{"formula": "B4N2PAs", "sg": "P3m1", "case": "+2.25% shear strain between [11-20] and [0001]", "xc": "GGA-PBEsol", "remark": "without LO-TO splitting", "highest phonon wavenumber at q = 0 (without LO–TO splitting) [cm-1]": 987}
{"formula": "ordered Ga₀.₂₅In₀.₇₅P", "sg": "Pmn2₁", "xc": "PET-OMAD-S (machine-learned potential)", "remark": "without LO-TO splitting", "highest phonon wavenumber at q = 0 (without LO–TO splitting) [cm-1]": 348}